Simulation summary

hydroxylated β-Ga2O3(010), with 5.8 terminal OH and 5.8 bridging OH per nm², reaction O-H* + InCp → O-In* + CpH (first ligand exchange), 1.37 nm² cell by HSE06-D3(BJ)//r2SCAN+rVV10 (remark: r2SCAN+rVV10 missed its lab check on barriers) -> forward reaction barrier from the adsorbed state 0.67 eV, saddle-point energy relative to the separated reactants -0.05 eV, ΔE‡_rev (adsorbed products) 0.91 eV, overall barrier height, largest energy difference between any state and a later, higher one, counting desorption 0.67 eV